Simulation summary

When RbNaIrCl6 [P312, trigonal] is calculated with r²SCAN+rVV10, the abs(m_spin) on Ir (SOC) is 0.09 Bohr magnetons.
We ran DFT-r2SCAN on CaSnIrO6 [P-31c, trigonal] and found that its abs(m_spin) on Ir (SOC) is 1.04 Bohr magnetons and its abs(m_spin) on O (SOC) is 0.16 Bohr magnetons.
When SrIrF6·2H2O [P21/c] is calculated with DFT-r2SCAN, the abs(m_spin) on Ir (SOC) is 0.09 Bohr magnetons and the total spin mag. moment incl. SO coupling is 0.15 μB per formula unit.
We ran DFT-r2SCAN on LiIrF5 [C2/c, monoclinic] and found that its abs(m_spin) on Ir (SOC) is 0.33 Bohr magnetons.